DFT results

Crystal & System & Functional & Pull-back force on SiF at 100.3 fs [eV/Å] & Pull-back force on SiF at 125.8 fs [eV/Å] & Pull-back force on SiF at 155.8 fs [eV/Å] \\
\hline
Si(100)(2×1) with OH–Si–Si–H dimers all oriented the same way in the row, after F replaces 3.4 OH/nm² & recoil ejection of SiF from the surface, kick along the outward normal to the group SiF as a whole, which has 3 Si-Si bonds to the surface and whose Si lies 1.51 Å below the highest atom, 1.18 nm² cell at 0 K, one trajectory after a recoil of 8.666 eV & r2SCAN molecular dynamics & 0.88 & 0.50 & 0.26 \\